First-principles data

formula  symmetry  case  theory  remark  result
Zr2Sn2S5Se3  P3m1  -  TASK  -  computed E_g^dir 1.924 eV
rhombohedral CdPb₄S₄Se  R3m, No. 160  under uniaxial strain of +1.5% in the [11-20] direction  DFT (r2SCAN)  doubtful  electron effective mass m* 0.19 m_0
orthorhombic Ge₃SeTe₂  Pmmn, No. 59  under uniaxial strain of -2.4% in the [100] direction  DFT (PBEsol)  -  ΔE vs. the undeformed cell 4.072 meV/atom; uniaxial stress (tension positive) -2.142 GPa
Fe2Co3Ge  P-3m1  -  SevenNet-l3i5 (machine-learned potential)  -  mean atomic volume 12 Å³ per atom
Ru2NiPtSi2  P4/mmm  -  DFT (r2SCAN)  -  mass density 11.15 g/cc; nearest-neighbor distance averaged over all atoms 2.479 Å; cell parameter a 2.885 Å; unit cell dimension c 9.162 Å; average distance from the Pt site to its 8 nearest neighbors 2.826 Å
TaMnIr6  P4/mmm  -  DFT (PBEsol)  -  density of states within about 0.2 eV of the Fermi energy 0.736 states/eV per atom; spin polarization ratio near the Fermi energy 38.65 %; highest spin magnetic moment among all atomic sites 2.862 μ_B
tetragonal InAl₄As₄Sb  I-4m2, No. 119  lattice fixed to that of GaAl₄As₄Sb  DFT (r2SCAN)  -  computed band gap 1.4 eV
NbRu2Al3  P4/mmm  +2.25% shear strain between [001] and [100]  hybrid DFT (HSE06)  -  computed band gap 0.0 eV
trigonal Hf₉Ta₂NbO₃  P-3m1, No. 164  under uniaxial strain of -1.5% in the [0001] direction  DFT (PBEsol)  -  mean atomic volume 17 Å³ per atom
V3Ru2  P4/mmm  -  DFT (PBEsol)  -  mean atomic volume 13 Å³ per atom
InGa5AsSb5  P3m1  -  DFT (PBEsol)  -  mean atomic volume 29 Å³ per atom
orthorhombic Hf₂NbSb  Ama2, No. 40  -  hybrid DFT (HSE06)  doubtful: it includes the strain energy of another functional's geometry  formation energy from the elements -0.3 eV per atom